crystal & system & theory & remark & result \\
\hline
gas-phase reaction LaEt3 + H2O → LaEt2(OH) + C2H6 & - & ωB97M-V//PBE0-D3(BJ) & not checked against measurements & ΔH$_{rxn}$ at 298 K -193.5 kJ/mol; ΔG$_{rxn}$ at 298 K and 1 bar -199 kJ/mol; ΔG$_{rxn}$ at 500 K and 1 bar -204 kJ/mol; ΔG$_{rxn}$ at 700 K and 1 bar -208 kJ/mol \\
the gas-phase reaction Rh(iPr-amd)(CO)2 + H2 → RhH(CO)2 + HiPr-amd & iPr-amd: N,N'-diisopropylacetamidinato & ωB97M(2)//PBE0-D3(BJ) & not checked against measurements & ΔH$_{rxn}$ at 298 K 156.8 kJ/mol \\
gas-phase reaction ZnCl(NEtMe) → ZnCl(NHMe) + C2H4 & - & ωB97M-V//PBE0-D3(BJ) & not checked against measurements & ΔH$_{rxn}$ at 298 K 82.7 kJ/mol; ΔG$_{rxn}$ at 298 K and 1 bar 33 kJ/mol; ΔG$_{rxn}$ at 500 K and 1 bar -2 kJ/mol; ΔG$_{rxn}$ at 700 K and 1 bar -37 kJ/mol \\
addition reaction Ta((CH$_3$)$_3$CN)(N(CH$_3$)$_2$)3(g) + N$_2$H$_4$(g) → Ta((CH$_3$)$_3$CNH)(N(CH$_3$)$_2$)3(NH$_2$NH)(g) & - & PW6B95-D3(BJ)//ωB97X-D3(BJ) & not checked against measurements & Δ$_r$H(298 K) -60.1 kJ/mol \\
gas-phase reaction cyclo[CH(SiH3)CHCHCHCH] → cyclo[C(SiH3)CHCHCHCH] + H & - & PBE0-D3(BJ) & not checked against measurements & Δ$_r$H(298 K) 339.4 kJ/mol; reaction entropy at 298 K and 1 bar 129 J/(mol K) \\
the gas-phase reaction Ga(OEt)3 + H2O → Ga(OH)(OEt)2 + EtOH & - & CCSD(T)//PBE0-D3(BJ) & not checked against measurements & ΔH$_{rxn}$ at 298 K 3.0 kJ/mol \\
GeH$_3$ + H$_2$ abstraction channel of the gas-phase H + GeH$_4$ reaction & - & PBE0-D3(BJ)//ωB97X-D3(BJ) & - & Δ$_r$H(298 K) -70.5 kJ/mol \\
formation of In(SiCl$_3$)Cl$_2$ from InCl$_3$ and SiCl$_2$ via gas-phase insertion & - & CCSD(T)//ωB97X-D3(BJ) & - & Δ$_r$H(298 K) -161.2 kJ/mol \\
gas-phase oxidative addition Ir(C2H4)Cp + HI → IrH(C2H4)CpI & - & PBE0-D3(BJ)//ωB97X-D3(BJ) & the same calculation in ωB97M-V missed its lab check on transition metals' reaction enthalpies & Δ$_r$H(298 K) -232.9 kJ/mol \\
the gas-phase reaction Al(CH3CH(CH2)CH3)2Cp → Al(CH3CH(CH2)CH3)(CH3)Cp + CH3CHCH2 & - & PBE0-D3(BJ) & not checked against measurements & Δ$_r$H(298 K) 91.0 kJ/mol; reaction entropy at 298 K and 1 bar 200 J/(mol K) \\
vapor-phase SiH$_4$ addition to MoO$_2$Br$_2$ producing Mo(SiH$_3$O)(OH)Br$_2$ & - & r2SCAN-D4//ωB97X-D3(BJ) & not checked against measurements & Δ$_r$H(298 K) -34.3 kJ/mol \\
protonolysis reaction MoO$_2$F$_2$(g) + N$_2$H$_4$(g) → MoO$_2$(NH$_2$NH)F(g) + HF(g) & - & CCSD(T)//ωB97X-D3(BJ) & the same calculation in ωB97M-V missed its lab check on transition metals' reaction enthalpies & Δ$_r$H(298 K) 8.0 kJ/mol \\
gas-phase reaction MoO2Br2 + cyclo[OSiH2OSiH2] → MoO2(OSiH2OSiH2Br)Br & second reactant: a molecular model of a siloxane ring of two Si; surface modeled: silica & r2SCAN-D4//ωB97X-D3(BJ) & not checked against measurements & Δ$_r$H(298 K) -113.4 kJ/mol \\
gas-phase reaction Mo((CH3)3CN)2(N(CH3)2)2 → Mo((CH3)3CN)2(CH3NCH2) + HN(CH3)2 & - & PBE0-D3(BJ) & not checked against measurements & Δ$_r$H(298 K) 218.2 kJ/mol; reaction entropy at 298 K and 1 bar 173 J/(mol K) \\
gas-phase reaction Se(NMe2)2 + NH3 → Se(NH2)(NMe2) + HNMe2 & - & CCSD(T)//PBE0-D3(BJ) & not checked against measurements & ΔH$_{rxn}$ at 298 K 19.1 kJ/mol \\
the gas-phase reaction SnMe(NMe2)3 + H2O → SnMe(NMe2)2(OH) + HNMe2 & - & ωB97M(2)//PBE0-D3(BJ) & not checked against measurements & ΔH$_{rxn}$ at 298 K -27.9 kJ/mol \\